Relaxed structures from a DFT study of the reaction Ga(C2H5)3(g) → Ga(C2H5)2* + C2H5* (dissociative adsorption; Ga(C2H5)2 goes to the Sb atom and C2H5 to the Al atom) at two bonded surface atoms (bare Al and bare Sb) on clean AlSb(110)

They can include metastable forms and reference structures, such as a clean host or a free molecule. Learned potentials proposed many of the starting structures, and made any amorphous part.

A slab (Al30C6GaH27Sb30), relaxed in r2SCAN+rVV10 with the first 24 atoms held:
94
Lattice="13.0637 0 0 0 12.3166 0 0 0 27.5" pbc="T T F"
H 2.177 3.626 6
H 6.532 3.626 6
H 10.886 3.626 6
H 2.177 9.784 6
H 6.532 9.784 6
H 10.886 9.784 6
H 0 0.912 6.114
H 4.355 0.912 6.114
H 8.709 0.912 6.114
H 0 7.071 6.114
H 4.355 7.071 6.114
H 8.709 7.071 6.114
Al 0 0 7.404
Al 4.355 0 7.404
Al 8.709 0 7.404
Sb 2.177 4.619 7.404
Sb 6.532 4.619 7.404
Sb 10.886 4.619 7.404
Al 0 6.158 7.404
Al 4.355 6.158 7.404
Al 8.709 6.158 7.404
Sb 2.177 10.777 7.404
Sb 6.532 10.777 7.404
Sb 10.886 10.777 7.404
Al 2.173 2.999 9.541
Al 6.533 3.005 9.549
Al 2.181 9.159 9.548
Al 6.533 9.155 9.544
Al 10.888 9.16 9.549
Sb 4.354 1.467 9.602
Sb 8.708 1.465 9.605
Sb 13.059 1.463 9.605
Al 10.884 3.006 9.553
Sb 0.002 7.623 9.609
Sb 4.356 7.618 9.61
Sb 8.712 7.622 9.607
Sb 2.178 4.532 11.738
Al 4.362 12.216 11.735
Sb 6.534 4.526 11.755
Sb 10.882 4.53 11.762
Al 4.358 6.074 11.763
Al 8.704 6.082 11.764
Al 13.059 6.079 11.764
Sb 2.176 10.678 11.76
Sb 6.535 10.667 11.755
Sb 10.88 10.678 11.76
Al 8.706 12.231 11.752
Al 13.06 12.227 11.751
Sb 0.006 1.501 13.909
Sb 4.407 1.473 13.896
Sb 8.717 1.494 13.911
Al 2.231 2.983 13.923
Sb 4.33 7.584 13.941
Sb 8.683 7.64 13.944
Sb 13.053 7.668 13.925
Al 6.553 3.066 14.016
Al 10.89 3.051 14.014
Al 2.199 9.188 14.009
Al 6.484 9.173 14.001
Al 10.862 9.196 14.013
Al 8.659 5.595 15.615
Al 12.999 5.637 15.59
Al 4.362 11.771 15.572
Al 8.718 11.779 15.577
Al 13.052 11.784 15.571
Al 4.385 5.893 16.013
Sb 2.128 4.312 16.22
Sb 2.171 10.527 16.346
Sb 6.539 10.502 16.347
Sb 6.506 4.301 16.369
Sb 10.854 4.335 16.373
Sb 10.888 10.498 16.367
H 5.281 7.563 16.876
C 4.526 7.297 17.639
H 3.816 8.127 17.557
H 1.248 7.498 17.663
Ga 3.005 5.832 18.39
C 1.437 7.007 18.626
H 0.578 6.36 18.836
C 5.301 7.348 18.963
H 5.9 8.261 19.007
H 2.626 2.791 19.098
H 5.972 6.492 19.066
H 4.751 4.152 19.189
H 2.44 8.729 19.515
C 3.824 4.532 19.625
C 1.604 8.056 19.725
H 4.642 7.355 19.834
H 0.711 8.68 19.82
C 2.877 3.387 19.978
H 1.937 3.751 20.399
H 4.104 5.087 20.526
H 3.325 2.716 20.716
H 1.786 7.594 20.699

A slab (Al30C6GaH27Sb30), relaxed in r2SCAN+rVV10 with the first 24 atoms held:
94
Lattice="13.0637 0 0 0 12.3166 0 0 0 27.5" pbc="T T F"
H 2.177 3.626 6
H 6.532 3.626 6
H 10.886 3.626 6
H 2.177 9.784 6
H 6.532 9.784 6
H 10.886 9.784 6
H 0 0.912 6.114
H 4.355 0.912 6.114
H 8.709 0.912 6.114
H 0 7.071 6.114
H 4.355 7.071 6.114
H 8.709 7.071 6.114
Al 0 0 7.404
Al 4.355 0 7.404
Al 8.709 0 7.404
Sb 2.177 4.619 7.404
Sb 6.532 4.619 7.404
Sb 10.886 4.619 7.404
Al 0 6.158 7.404
Al 4.355 6.158 7.404
Al 8.709 6.158 7.404
Sb 2.177 10.777 7.404
Sb 6.532 10.777 7.404
Sb 10.886 10.777 7.404
Al 2.174 3.001 9.545
Al 6.533 3.005 9.547
Al 2.181 9.159 9.549
Al 6.532 9.154 9.544
Al 10.89 9.159 9.548
Sb 4.355 1.467 9.602
Sb 8.708 1.465 9.604
Sb 13.061 1.464 9.606
Al 10.885 3.005 9.551
Sb 0.004 7.62 9.608
Sb 4.355 7.617 9.611
Sb 8.713 7.623 9.606
Sb 2.179 4.53 11.748
Sb 6.536 4.527 11.75
Al 4.362 12.217 11.735
Al 8.706 12.226 11.747
Sb 10.884 4.529 11.759
Al 4.359 6.073 11.767
Al 8.707 6.082 11.762
Al 13.06 6.079 11.763
Sb 2.177 10.677 11.761
Sb 6.534 10.666 11.755
Sb 10.882 10.679 11.758
Al -0.001 12.228 11.752
Sb 0.008 1.501 13.911
Sb 4.409 1.474 13.897
Sb 8.72 1.49 13.904
Al 2.231 2.981 13.937
Sb 4.331 7.583 13.947
Sb 8.689 7.642 13.942
Sb 13.054 7.667 13.915
Al 10.888 3.05 14.01
Al 6.558 3.063 14.006
Al 2.199 9.189 14.012
Al 6.487 9.171 14.002
Al 10.869 9.198 14.01
Al 8.665 5.592 15.605
Al 4.376 11.775 15.576
Al 8.723 11.78 15.574
Al 13.061 11.786 15.573
Al 13.006 5.692 15.653
Al 4.391 5.888 16.015
Sb 2.122 4.328 16.227
Sb 6.547 10.499 16.348
Sb 6.514 4.296 16.356
Sb 10.857 4.333 16.359
Sb 2.184 10.534 16.35
Sb 10.894 10.502 16.363
H 5.252 7.59 16.893
H 0.923 7.646 17.197
H 3.755 8.058 17.593
C 4.513 7.271 17.654
H 12.986 6.325 17.907
C 0.539 7.213 18.129
Ga 3.119 5.669 18.435
H 12.91 7.95 18.544
H 6.062 6.567 19.02
C 5.291 7.337 18.975
C 1.665 6.847 19.086
H 5.777 8.311 19.072
H 3.759 3.346 19.167
H 5.156 4.386 19.311
H 2.167 7.763 19.415
C 4.086 4.328 19.517
H 4.649 7.212 19.852
H 1.255 6.377 19.984
C 3.801 4.489 21.011
H 2.735 4.408 21.233
H 4.138 5.456 21.391
H 4.312 3.719 21.596

A slab (Al30C6GaH27Sb30), relaxed in r2SCAN+rVV10 with the first 24 atoms held:
94
Lattice="13.0637 0 0 0 12.3166 0 0 0 27.5" pbc="T T F"
H 2.177 3.626 6
H 6.532 3.626 6
H 10.886 3.626 6
H 2.177 9.784 6
H 6.532 9.784 6
H 10.886 9.784 6
H 0 0.912 6.114
H 4.355 0.912 6.114
H 8.709 0.912 6.114
H 0 7.071 6.114
H 4.355 7.071 6.114
H 8.709 7.071 6.114
Al 0 0 7.404
Al 4.355 0 7.404
Al 8.709 0 7.404
Sb 2.177 4.619 7.404
Sb 6.532 4.619 7.404
Sb 10.886 4.619 7.404
Al 0 6.158 7.404
Al 4.355 6.158 7.404
Al 8.709 6.158 7.404
Sb 2.177 10.777 7.404
Sb 6.532 10.777 7.404
Sb 10.886 10.777 7.404
Al 2.173 2.998 9.541
Al 6.533 3.005 9.549
Al 2.181 9.159 9.548
Al 6.533 9.156 9.544
Al 10.888 9.161 9.549
Sb 4.355 1.467 9.602
Sb 8.708 1.464 9.605
Sb 13.059 1.463 9.606
Al 10.884 3.006 9.553
Sb 0.002 7.623 9.608
Sb 4.357 7.619 9.609
Sb 8.713 7.622 9.608
Sb 2.179 4.534 11.736
Al 4.361 12.216 11.736
Sb 6.536 4.525 11.754
Sb 10.885 4.53 11.762
Al 4.36 6.073 11.761
Al 8.707 6.082 11.764
Al 13.06 6.081 11.765
Sb 2.176 10.676 11.76
Sb 6.534 10.667 11.756
Sb 10.881 10.677 11.761
Al 8.707 12.228 11.751
Al 13.062 12.227 11.754
Sb 0.013 1.504 13.909
Sb 4.405 1.477 13.894
Sb 8.721 1.493 13.908
Al 2.232 2.997 13.929
Sb 4.33 7.58 13.941
Sb 8.684 7.638 13.946
Sb 13.055 7.666 13.929
Al 10.893 3.049 14.013
Al 6.555 3.062 14.013
Al 2.2 9.188 14.012
Al 6.484 9.171 14.002
Al 10.864 9.194 14.015
Al 8.659 5.59 15.614
Al 13.002 5.629 15.588
Al 4.366 11.778 15.573
Al 8.724 11.78 15.575
Al 13.058 11.787 15.571
Al 4.393 5.885 16.008
Sb 2.124 4.304 16.242
Sb 2.177 10.529 16.346
Sb 6.543 10.507 16.343
Sb 6.509 4.291 16.368
Sb 10.855 4.332 16.372
Sb 10.893 10.5 16.365
H 5.33 7.548 16.861
H 3.865 8.143 17.529
C 4.566 7.306 17.623
H 1.288 7.523 17.703
Ga 3.054 5.852 18.393
C 1.512 7.052 18.668
H 0.654 6.422 18.927
H 6.025 6.525 19.045
C 5.331 7.361 18.953
H 5.905 8.29 19.012
H 3.462 3.547 19.307
H 4.945 4.464 19.42
H 2.578 8.774 19.483
C 3.869 4.519 19.598
C 1.736 8.125 19.734
H 4.67 7.339 19.823
H 0.859 8.771 19.836
H 1.935 7.685 20.714
C 3.561 4.803 21.069
H 2.485 4.827 21.256
H 3.968 5.762 21.396
H 3.985 4.033 21.72
